Simulation summary

r²SCAN with semicore states predicts that an O atom (bonded to 2 Ga and 2 Zn at 1.87 to 2.10 Å) in amorphous ternary oxide containing gallium and zinc in a mole ratio of 1 to 2 (quenched, defect-free, sample ID 7) (remark: such values missed their lab check; a learned potential made the glass) has a quadrupole coupling C_Q of ¹⁷O of -2.70 MHz. r²SCAN predicts that an O atom (bonded to 2 In and 1 Ga; 3.74 Å from the defect) at interstitial H (charge -1; as a hydroxyl; nearest metals Ga at 2.5 Å, Ga at 2.5 Å, Ga at 2.7 Å, Ga at 2.9 Å and Zn at 2.9 Å) in a-InGaZnO (In:Ga:Zn = 1:4:1) (remark: such values missed their lab check; a learned potential made the glass; metals trap two of the electrons, and in HSE06 such forms are almost never as stable as charge +1; includes a lasting rearrangement of the glass) has a quadrupole coupling C_Q of ¹⁷O of 6.17 MHz and a field-gradient asymmetry η of 0.30. r²SCAN gives an O atom (bonded to 4 In; 2.69 Å from the defect) at an O vacancy holding one H (charge -1; as H on metal; the missing O was bonded to 3 In and 1 Ga; nearest metals In at 1.8 Å, Ga at 1.9 Å, In at 2.4 Å, In at 2.8 Å and In at 3.4 Å) in amorphous In-Ga-Zn oxide (In:Ga:Zn = 10:1:1) (remark: such values missed their lab check; a learned potential made the glass; it may ionize in a larger cell; metals trap two of the electrons, and in HSE06 such forms are almost never as stable as charge +1; the sign means little, as η is near 1) a quadrupole coupling C_Q of ¹⁷O of -2.27 MHz and a field-gradient asymmetry η of 0.95. LAK on r²SCAN geometries gives an O atom (bonded to 2 In and 2 Ga; 3.11 Å from the defect) at an O vacancy (charge +2; the missing O was bonded to 2 In, 1 Ga and 1 Zn; nearest metals In at 2.1 Å, Ga at 2.4 Å, In at 2.7 Å, Zn at 2.7 Å and In at 3.5 Å) in a-InGaZnO (In:Ga:Zn = 2:1:1) (remark: such values missed their lab check; a learned potential made the glass) a quadrupole coupling C_Q of ¹⁷O of 3.24 MHz. LAK on r²SCAN geometries predicts that an O atom (bonded to 3 In and 1 Zn; 3.01 Å from the defect) at an O vacancy holding two H (charge 0; as two H on metals; the missing O was bonded to 2 In and 1 Zn; nearest metals Zn at 2.0 Å, In at 2.2 Å, In at 2.5 Å, Zn at 2.7 Å and In at 3.5 Å) in amorphous ternary oxide containing indium and zinc in a mole ratio of 5 to 1 (remark: such values missed their lab check; a learned potential made the glass; includes a lasting rearrangement of the glass) has a quadrupole coupling C_Q of ¹⁷O of 3.55 MHz. LAK on r²SCAN geometries gives an O atom (bonded to 1 Ga and 3 Zn at 1.96 to 2.03 Å) in a-InGaZnO (In:Ga:Zn = 2:1:3) (quenched, defect-free, sample ID 3) (remark: such values missed their lab check; a learned potential made the glass) a quadrupole coupling C_Q of ¹⁷O of 1.32 MHz. LAK on r²SCAN geometries predicts that an O atom (bonded to 2 In and 3 Zn; 2.76 Å from the defect) at an O vacancy holding one H (charge -1; as H on metal; the missing O was bonded to 1 In and 2 Zn; nearest metals Zn at 1.9 Å, Zn at 2.0 Å, In at 2.4 Å, In at 2.7 Å and Zn at 2.8 Å) in a-InGaZnO (In:Ga:Zn = 5:1:6) (remark: such values missed their lab check; a learned potential made the glass; metals trap two of the electrons, and in HSE06 such forms are almost never as stable as charge +1) has a quadrupole coupling C_Q of ¹⁷O of 2.68 MHz. LAK on r²SCAN geometries predicts that an O atom (bonded to 2 In and 2 Zn; 2.73 Å from the defect) at an O vacancy holding two H (charge 0; as two H on metals; the missing O was bonded to 1 In and 3 Zn; nearest metals Zn at 1.8 Å, In at 1.9 Å, Zn at 2.0 Å, Zn at 3.2 Å and Zn at 3.2 Å) in low-density a-InGaZnO₄ model with ρ = 4.75 g·cm⁻³ (remark: such values missed their lab check; a learned potential made the glass; includes a lasting rearrangement of the glass) has a quadrupole coupling C_Q of ¹⁷O of -1.96 MHz. HSE06 on r²SCAN geometries gives an O atom (bonded to 4 In; 3.40 Å from the defect) at an O vacancy (charge +2; the missing O was bonded to 2 In and 1 Ga; nearest metals Ga at 2.1 Å, In at 2.2 Å, In at 2.3 Å, In at 3.1 Å and Zn at 3.4 Å) in a-InGaZnO (In:Ga:Zn = 3:1:1) (remark: such values missed their lab check; a learned potential made the glass) a quadrupole coupling C_Q of ¹⁷O of 3.02 MHz. LAK on r²SCAN geometries predicts that an O atom (bonded to 2 In and 2 Zn at 2.00 to 2.22 Å) (the higher in coupling of 2 such) in amorphous ternary oxide containing indium and zinc in a mole ratio of 1 to 2 (quenched, defect-free, sample ID 7) (remark: such values missed their lab check; a learned potential made the glass) has a quadrupole coupling C_Q of ¹⁷O of 2.47 MHz. r²SCAN with semicore states gives an O atom (bonded to 1 In and 2 Ga at 1.84 to 2.18 Å) in amorphous ternary oxide containing indium and gallium in a mole ratio of 1 to 5 (quenched, defect-free, sample ID 3) (remark: such values missed their lab check; a learned potential made the glass) a quadrupole coupling C_Q of ¹⁷O of -5.59 MHz. LAK on r²SCAN geometries gives an O atom (bonded to 1 Ga and 3 Zn; 2.80 Å from the defect) at an O vacancy holding one H (charge +1; as H on metal; the missing O was bonded to 1 Ga and 3 Zn; nearest metals Zn at 1.6 Å, Ga at 2.3 Å, Zn at 2.5 Å, Ga at 3.0 Å and Zn at 3.2 Å) in amorphous In-Ga-Zn oxide (In:Ga:Zn = 1:3:6) (remark: such values missed their lab check; a learned potential made the glass) a quadrupole coupling C_Q of ¹⁷O of 1.75 MHz.